{"compound": "reaction Rh(C2H4)2(acac)* → Rh(C2H4)(acac)* + C2H4* on Rh(111) precovered with 6.4 CH3 per nm²", "system": "1.57 nm² cell, acac: acetylacetonate", "method": "optB88-vdW//rev-vdW-DF2", "remark": "the same calculation in rev-vdW-DF2 missed its lab check on clean surfaces' barriers; a lower path may have been missed; DFT didn't follow the whole path", "activation barrier from the adsorbed reactant [eV]": 1.39, "energy of the transition state relative to the gas-phase reactant [eV]": 0.09}
{"compound": "CH2CH(CH2)O* dissociation to CH2CHCH2* + O* at the (100) surface of iridium", "method": "optB88-vdW//rev-vdW-DF2", "remark": "the same calculation in rev-vdW-DF2 missed its lab check", "activation barrier from the adsorbed reactant [eV]": 0.58}
{"compound": "reaction Ru(cymene)(tmm)* → Ru(CH2C(CH)CH2)(cymene)* + H* on Ru(0001) precovered with 1.9 tmm per nm²", "system": "1.59 nm² cell, cymene: p-cymene, tmm: trimethylenemethane", "method": "optB88-vdW//rev-vdW-DF2", "remark": "the same calculation in rev-vdW-DF2 missed its lab check on clean surfaces' barriers; the barrier may be too low, as DFT didn't follow the whole path", "activation barrier from the adsorbed reactant [eV]": 0.67}
{"compound": "loss of one H atom from adsorbed H2O to the Mo(321) surface, leaving OH* and H*, at a chlorine precoverage of 7.2 atoms per nm²", "system": "simulation cell of 1.11 nm² in the surface plane", "method": "rev-vdW-DF2", "remark": "this method missed its lab check on clean surfaces' barriers", "activation barrier from the adsorbed reactant [eV]": 0.29, "reverse activation barrier from the separately adsorbed products [eV]": 1.60, "energy of the transition state less that on the clean surface, both relative to the gas [eV]": 0.09}